formula, case, theory, remark, "most-stable-site segregation energy, bulk TiSi2 same-site reference, negative when bound [eV]"
Cl-for-Si substitution at the (101) twin boundary of C54-TiSi2, "areal solute density 1.24 atoms/nm², lattice parameters ordered a < b < c", DFT-PBEsol, not checked against measurements; the solute's site lies off the boundary plane, 0.07